Computed values

Calculations on S on Si's site next to Sb on Si's site in diamond cubic Si (Fd-3m) (charge 0, spin 1/2, about C3v symmetry, nucleus: Sb with 3 Si at 2.54 Å, part of the defect, 3.87 Å from the atom with the most spin) with DD-PBE0 on HSE06 geometries (remark: the cell is far too small for this state) yield a ¹²¹Sb nuclear quadrupole coupling constant of 219 MHz and a site spin magnetisation (Voronoi-cell integration) of 0.008 electrons.